First-principles data

compound  space group  system  method  remark  result
Pb on W's site in free-standing monolayer 2H-WS2  -  -  rev-vdW-DF2  the same atoms are lower as another defect; such values missed their lab check  (+1/0) donor level above the valence band 0.02 eV; donor ionization energy (+1/0) 1.84 eV; ε(+1/0) vs. vacuum -5.91 eV; acceptor ionization energy (0/−1) 0.96 eV; (0/−1) acceptor level below the conduction band 0.91 eV; ε(0/-1) vs. vacuum -4.97 eV
wurtzite aluminum nitride  -  C_N-Li_Al pair, lowest-energy configuration for each charge state  DD-r²SCAN  not checked against measurements  (−1/−2) double acceptor level above the valence band 2.69 eV; d(ET − EV)/dp, -1/-2 level 7 meV/GPa; pressure derivative of the (-1/-2) level depth below the conduction-band minimum 36 meV/GPa
4H-SiC  P63mc  vacancy of Si, on the quasi-cubic site of Si, net spin 2 μB at charge -2 and 1 μB at charge -3  HSE06  -  (−2/−3) triple acceptor level above the valence band 2.68 eV; (−2/−3) triple acceptor level below the conduction band 0.46 eV
hafnium silicate (HfSiO₄)  I4₁/amd, No. 141  Alᵢ center  HSE06  a lower state may be missing; the guest may have taken a host atom's site; the host's gap may be too narrow; this method missed its lab check  (+1/−1) transition level above the valence band 5.62 eV; (+1/−1) transition level below the conduction band 1.60 eV
anosovite-type tantalum(V) nitride  -  As_Ta center, 8f position, CN = 6 (N), average neighbour distance 2.09 Å  HSE06  -  (+4/+3) transition level above the valence band 0.74 eV; (+4/+3) transition level below the conduction band 1.53 eV
monoclinic hafnium oxide  -  N_O-Liᵢ pair, lowest-energy configuration for each charge state  HSE06  the pair may not be bound; its two charges lie on unlike sites or axes; not checked against measurements  (+2/0) transition level above the valence band 1.45 eV; d(ET − EV)/dp, +2/0 level -6 meV/GPa; pressure derivative of the (+2/0) level depth below the conduction-band minimum 6 meV/GPa
diamond-cubic germanium  Fd-3m, No. 227  Os_Ge center, overall spin moment 0 μB when the defect charge is 0, 1 μB when it is -1  DD-r²SCAN  one charge would lose its carrier to a band  acceptor ionization energy (0/−1) 0.74 eV; (0/−1) acceptor level below the conduction band -0.03 eV
substitutional N at the O site in low-density amorphous InGaZnO₄ (ρ = 5.24 g/cm³)  -  parent site O, CN = 3: Ga (1.87 Å), In (2.11 Å), In (2.15 Å)  r2SCAN  a learned potential made the glass; not checked against measurements, and a related check on crystals missed; one site in one model  (+1/−1) transition level above the valence band 0.45 eV
3R-MoS2  R3m  Cl on S's site, on the 3a site with 3 Mo neighbours at a mean 2.40 Å  HSE06  a charge may not be stable; this method missed its lab check  acceptor ionization energy (0/−1) 1.30 eV; (0/−1) acceptor level below the conduction band 0.04 eV
zincblende gallium arsenide  F-43m, No. 216  N_As-V_As pair, lowest-energy configuration for each charge state  DD-r²SCAN  -  (+1/−1) transition level above the valence band 0.73 eV; d(ET − EV)/dp, +1/-1 level -52 meV/GPa; pressure derivative of the (+1/-1) level depth below the conduction-band minimum 165 meV/GPa
α-alumina  R-3c, No. 167  Cuᵢ center, lowest-energy configuration for each charge state  HSE06  not checked against measurements  (+3/+2) triple donor level above the valence band 0.77 eV; d(ET − EV)/dp, +3/+2 level -14 meV/GPa; pressure derivative of the (+3/+2) level depth below the conduction-band minimum 66 meV/GPa
ordered Hf₀.₅Zr₀.₅O₂  P2₁, No. 4  P_Zr center, ordered phase of the alloy  DD-RSH-CAM  this method missed its lab check  (+1/−1) transition level above the valence band 4.10 eV; (+1/−1) transition level below the conduction band 2.64 eV
zincblende Ge₀.₅Si₀.₅  -  I_Ge center  G₀W₀@r²SCAN + r²SCAN relaxation energies  not converged with the cell's size; not checked against measurements  (+2/+1) double donor level above the valence band 0.43 eV
O on Se's site in free-standing monolayer SnSe (puckered)  -  -  HSE06  the defect holds the carrier little better than the perfect sheet does; such values missed their lab check  (0/−2) transition level above the valence band 1.63 eV; (0/−2) transition level below the conduction band -0.03 eV; ε(0/-2) vs. vacuum -3.14 eV
rhombohedral barium titanate  R3m, No. 160  Ga_Ti center  DD-RSH-CAM  a charge may not be stable; the carriers may be the host's own; this method missed its lab check  (+1/0) donor level above the valence band 1.29 eV; donor ionization energy (+1/0) 4.02 eV
ZrO2  P42/nmc  P on Zr's site  HSE06  the host's gap may be too narrow; this method missed its lab check  (+1/−1) transition level above the valence band 4.53 eV; (+1/−1) transition level below the conduction band 1.21 eV
cubic strontium titanate  Pm-3m, No. 221  Coᵢ center  DD-RSH-CAM  a lower state may be missing; less sure for a partly filled d or f shell; this method missed its lab check  (+3/+2) triple donor level above the valence band 1.65 eV; (+3/+2) triple donor level below the conduction band 2.62 eV; (+2/+1) double donor level above the valence band 3.99 eV; (+2/+1) double donor level below the conduction band 0.28 eV
diamond (carbon)  -  Si_C-V_C pair, lowest-energy configuration for each charge state  DD-r²SCAN  -  acceptor ionization energy (0/−1) 1.55 eV; d(ET − EV)/dp, 0/-1 level -2 meV/GPa; pressure derivative of the (0/-1) level depth below the conduction-band minimum 7 meV/GPa
single Si atom adsorbed on a suspended 2H-MoSe₂ monolayer  -  -  HSE06  such values missed their lab check  (+2/+1) double donor level above the valence band 0.39 eV; (+2/+1) double donor level below the conduction band 1.59 eV; ε(+2/+1) vs. vacuum -5.33 eV
interstitial oxygen in amorphous indium gallium zinc oxide (In:Ga:Zn = 3:1:1)  -  site relaxing to a peroxide at q = 0, first O: d(O–In) = 2.19, 2.24 Å, second O: d(O–Zn) = 2.05 Å, d(O–In) = 2.21, 2.22 Å  HSE06  a learned potential made the glass; not checked against measurements, and a related check on crystals missed; one site in one model  (0/−2) transition level above the valence band 1.63 eV
cubic aluminum phosphide  -  Ge_P center  HSE06  not checked against measurements  (+1/0) donor level above the valence band 0.33 eV; donor ionization energy (+1/0) 1.95 eV; acceptor ionization energy (0/−1) 0.87 eV; (0/−1) acceptor level below the conduction band 1.42 eV
α-quartz silica  -  Sn_Si-V_O pair, overall spin moment 0 μB when the defect charge is 0, 1 μB when it is -1  HSE06  -  acceptor ionization energy (0/−1) 6.44 eV; (0/−1) acceptor level below the conduction band 1.38 eV
interstitial Ga atom located within the sheet of suspended monolayer GaSe  -  -  r²SCAN+rVV10 + SOC  the same atoms are lower as another defect; such values missed their lab check  (+1/0) donor level above the valence band 1.30 eV; donor ionization energy (+1/0) 1.27 eV; ε(+1/0) vs. vacuum -4.76 eV; acceptor ionization energy (0/−1) 1.68 eV; (0/−1) acceptor level below the conduction band 0.89 eV; ε(0/-1) vs. vacuum -4.37 eV
rhombohedral perovskite lanthanum aluminate  -  Ptᵢ center  DD-RSH-CAM  a lower state may be missing; spin-orbit coupling matters here, and is left out; less sure for a partly filled d or f shell; r2SCAN misplaces the host's 4f levels; the host's gap may be too wide; this method missed its lab check  (+2/0) transition level above the valence band 4.27 eV; (+2/0) transition level below the conduction band 2.12 eV